Simulation summary

BaCuGe in P-6m2 / HSE06 hybrid DFT / mean density of states in a window of roughly ±0.2 eV centred on EF 0.461 states/eV per atom / mean Fermi speed 5.658 10⁵ m/s
FeLa3Sb in P4mm / r2SCAN meta-GGA / mean density of states in a window of roughly ±0.2 eV centred on EF 0.774 states/eV per atom
ordered Sn0.2Si0.8 in R-3m, lattice fixed to that of GeSi4 / DFT-LDA / mean density of states in a window of roughly ±0.2 eV centred on EF 0.077 states/eV per atom
NiSiV2 in P4/mmm / GGA-PBEsol / mean density of states in a window of roughly ±0.2 eV centred on EF 0.868 states/eV per atom / mean Fermi speed 2.925 10⁵ m/s